Experiment gives ZrN (Fm-3m) a = 4.585 Å (fcc metal lattice, 298 K) and a density of 7.18 g/cm³. Within DFT (PBEsol), rock-salt ZrN in Fm-3m is found to have a lattice constant a of 4.554 Å, a density of 7.400 g/cm³ and a mean distance to the nearest neighbour of 2.277 Å.